Simulation summary

Q: What does HSE06 give for ThCr2Si2-type SrCo₂Si₂ (I4/mmm, no. 139) (+0.5% biaxial strain in the (001) plane)?
A: The atomic volume is 16.3 Å^3/atom.

Task: estimate the PET-OMAD-S (machine-learned potential) result for SrMgRh₂N₂ (P4/mmm, no. 123) (remark: without LO-TO splitting).
Answer: highest Γ-point phonon frequency 802 1/cm

Task: estimate the MS-PBEl result for Mg₃Ir₂ZnSi₂ (P3m1, no. 156).
Answer: ΔE_f -0.50 eV atom⁻¹

Task: estimate the r2SCAN result for TlHfS2Cl (P21/m) (+3% uniaxial strain along [010], other dimensions held) (remark: without LO-TO splitting).
Answer: highest Γ-point phonon frequency 329 1/cm

Q: What does PBEsol+DMFT give for LaFeSi3 (Fmm2)?
A: The largest long-lived d-shell local moment in the paramagnetic state is 0.174 μ_B, the maximum equal-time d-shell moment is 1.640 μ_B and the quasiparticle mass enhancement is 1.191.

Task: estimate the HISS result for TiCr2Mn (F-43m).
Answer: near-Fermi-level density of states (DOS, window half-width ≈ 0.2 eV) 0.748 states/eV per atom and average Fermi velocity 4.039 10⁵ m/s

Task: estimate the PET-OMat-S (machine-learned potential) result for RhPtGe (F4̄3m, no. 216).
Answer: longitudinal sound speed in the polycrystalline material 4.577 km/s, polycrystalline transverse sound velocity 2.286 km/s and Debye temperature Θ_D from the average sound velocity 301.1 K

Q: What does r2SCAN+rVV10 give for Ta2Pt (I4/mcm)?
A: The near-Fermi-level density of states (DOS, window half-width ≈ 0.2 eV) is 0.628 states/eV per atom.